Q: What does PBEsol (partly with r²SCAN force constants) + T-matrix and Boltzmann transport give for the point defect Mn_Al in wurtzite aluminium nitride (1 × 10^20 defects per cm^3, each with charge +2 and 2 unpaired electrons, no scattering by free carriers, mean over crystal directions) (remark: the same calculation in r2SCAN missed its lab check on dopants that give free carriers; the defect's scattering is probably a little low; leaves out scattering by the defect's spin or reorientation)?
A: The thermal conductivity (lattice part, 200 K) is 272 W/mK, the thermal conductivity (lattice part, 400 K) is 129 W/mK and the thermal conductivity (lattice part, 600 K) is 87.6 W/mK.

Task: estimate the PBEsol (partly with r²SCAN force constants) + T-matrix and Boltzmann transport result for the point defect Si_i in zinc blende gallium(III) arsenide (space group F-43m) (q = +2, n_def = 1 × 10²⁰ cm⁻³, no scattering by free carriers) (remark: the same calculation in r2SCAN missed its lab check on dopants that give free carriers; the defect's scattering is probably a little low; from a small supercell, whose images affect the defect strongly).
Answer: thermal conductivity (lattice part, 200 K) 35.1 W/mK, thermal conductivity (lattice part, 400 K) 18.5 W/mK and thermal conductivity (lattice part, 600 K) 12.5 W/mK

Q: What does r²SCAN + T-matrix and Boltzmann transport give for the point defect H_O in wurtzite zinc(II) oxide (charge state +1, free-carrier scattering neglected, defect concentration 1 × 10²⁰ cm⁻³, directionally averaged) (remark: this method missed its lab check on dopants that give free carriers; the defect's scattering is probably a little low; rough, as an atom is too loosely held to be harmonic)?
A: The thermal conductivity (lattice part, 200 K) is 35.9 W/mK, the thermal conductivity (lattice part, 400 K) is 20.8 W/mK and the thermal conductivity (lattice part, 600 K) is 14.3 W/mK.

Task: estimate the PBEsol (partly with r²SCAN force constants) + T-matrix and Boltzmann transport result for the point defect Se_O in IGZO (space group R3m) (ordered configuration, O site (1 Ga, 3 Zn neighbors), charge state q = 0, n_def = 1 × 10²⁰ cm⁻³, direction-averaged) (remark: the same calculation in r2SCAN missed its lab check; the real, disordered material conducts heat much less well).
Answer: thermal conductivity (lattice part, 200 K) 28.6 W/mK, thermal conductivity (lattice part, 400 K) 13.2 W/mK and thermal conductivity (lattice part, 600 K) 8.67 W/mK